| compound | symmetry | case | method | remark | calculated band gap [eV] |
|---|---|---|---|---|---|
| SrCaGe | P-62m | - | DFT-HSE06 | - | 0.27 |
| (010)-oriented Rh5Sn surface | C2/m | 5.8 Å thick layer | vdW-DF-cx | - | 0.00 |
| Ga2Al3As4Sb | Imm2 | (010) surface, 8.2 Å film | DFT-HSE06 | - | 1.37 |
| (010)-oriented PtSbSe surface | Pmn21 | 20.7 Å thick layer | DFT-HSE06 | - | 0.00 |
| (0001)-oriented TaRh3 surface | R-3m | 17.7 Å thick layer | r2SCAN+SOC | - | 0.00 |
| (110)-oriented IrRhIn2 surface | Fm-3m | 4.5 Å thick layer | HISS+SOC | - | 0.00 |
| NbSe4 | P4/mcc | (100) surface, 5.9 Å film | DFT-HSE06 | doubtful | 0.25 |
| KIrF6 (potassium hexafluoroiridate(V)) | R-3m | (11-20) facet, 3.8 Å thick layer | HISS | - | 3.03 |
| (100)-oriented ScNi2P2 surface | I4/mmm | 7.4 Å thick layer | r2SCAN+rVV10 | - | 0.00 |
| (11-20)-oriented YSiO surface | R-3m | 5.6 Å thick layer | HISS | - | 0.16 |
| HfZr2PtAu2Al3 | Amm2 | - | DFT (LDA) | - | 0.00 |
| (100)-oriented ZrTi2GeO8 surface | Cmm2 | 9.7 Å thick layer | r2SCAN+rVV10 | - | 1.70 |